PET-MAD, on structures that it relaxed and DFT didn't run on PbZr2O6 (space group P21/c), (31-1) surface (remark: on (31−1), C next to Zr, H to O) finished: MLIP activation barrier E_a for CH₄ dissociation from the gas phase at MLIP-optimized geometries = 0.53 eV, energy barrier for CH₄(ads) dissociation from a machine learning force field (MLFF), with structures optimised by the same model = 0.87 eV, transition-state energy E_TS for dissociative adsorption of CH₄ (ML force field for both relaxation and energies) = 0.53 eV, CH₄ dissociation final-state energy E_FS (adjacent fragments, ML potential energies and geometries) = -0.08 eV